When B3NP2 (#44) (+3% biaxial strain in the (100) plane, other dimensions held) is calculated with LDA (remark: doubtful), the electron effective mass m* is 0.37 m₀.